When the (001) surface of Ir2GeSi in P21/m is calculated with RPBE, the RPBE-calculated carbon adsorption energy ΔE_C* is 2.99 eV, the CH₃ adsorption energy (RPBE) is 0.40 eV and the energy of adsorption of C minus that of CH₃ using the Hammer–Hansen–Nørskov revised PBE (RPBE) functional is 2.58 eV.